Calculated properties

With r2SCAN+D3(BJ), we obtain for Sb substituting for Cd in CdZn4SeTe4 in Cm (1 in 5) a net μ_spin per cell of 1 Bohr magnetons and a maximum local spin moment of 0.336 Bohr magnetons. With HSE06, we obtain for the (100) surface of K2NaNbSe4 in I-42m (12.0 Å film) a conduction band minimum below the vacuum level of 3.68 eV. With SevenNet-l3i5 (machine-learned potential), we obtain for Cs2PdAuO4 in Amm2 a G_Hill of 11.50 GPa, a Young's modulus E in the Hill approximation of 30.39 GPa, a Poisson's ratio (Hill) of 0.322, a longitudinal sound velocity v_l (polycrystalline) of 2.879 km/s, a transverse acoustic velocity v_T in polycrystalline form of 1.476 km/s and an elastic Debye temperature θ_D of 168.6 K. Calculations on germanium at the antimony position (Ge_Sb) in Ag3K3Sb2 in R-3m (1 of 8 replaced) with PBEsol yield a net μ_spin per cell of 1 Bohr magnetons and a maximum local spin moment of 0.209 Bohr magnetons.